DFT results

HgTaS2 [P-6m2] by r2SCAN+rVV10 -> density 8.62 g/cm³, energy above competing phases 34 meV/atom, cohesive energy 4.70 eV/atom, states at Fermi level 0.48 per eV per atom
Sc3Zr4Tc16Zn [P3m1, no. 156] by r2SCAN -> density 8.91 g/cm³, energy above competing phases 48 meV/atom, cohesive energy 5.96 eV/atom, states at Fermi level 0.91 per eV per atom
Sr3SnSe2S2 [P4mm, no. 99] by r2SCAN+rVV10 -> density 4.41 g/cm³, cohesive energy 4.55 eV/atom
LiScPt [F-43m, no. 216] by r2SCAN -> density 6.96 g/cm³, energy above competing phases 191 meV/atom, cohesive energy 4.47 eV/atom, states at Fermi level 0.32 per eV per atom
Lu2Ti2O7 [P21] by r2SCAN+U -> density 7.42 g/cm³ [expt.: Lu2Ti2O7 (Fd-3m): density = 7290 kg/m³]
La2AgSn3 [P3m1, no. 156] by r2SCAN -> density 7.13 g/cm³, energy above competing phases 89 meV/atom, cohesive energy 4.07 eV/atom, states at Fermi level 0.59 per eV per atom
Cd2HfNbO6 [R-3] by r2SCAN -> density 6.30 g/cm³, energy above competing phases 70 meV/atom, cohesive energy 5.70 eV/atom
GaGeAsTe [R3m] by r2SCAN+rVV10 -> density 5.33 g/cm³, energy above competing phases 61 meV/atom, cohesive energy 3.36 eV/atom
TiNb4V3O10 [C2/c, no. 15] by r2SCAN+U -> density 6.11 g/cm³, energy above competing phases 45 meV/atom
TlCu3Sc2S5 [Cmcm, no. 63] by r2SCAN -> density 5.28 g/cm³, energy above competing phases -21 meV/atom, cohesive energy 4.53 eV/atom
Zr4P3Te2 [P-3m1] by r2SCAN+D4 -> density 5.91 g/cm³, energy above competing phases 20 meV/atom, states at Fermi level 0.41 per eV per atom
SrLa3Mn4Sn4 [P4/nmm, no. 129] by r2SCAN -> density 6.18 g/cm³, energy above competing phases 17 meV/atom, cohesive energy 3.87 eV/atom, states at Fermi level 0.12 per eV per atom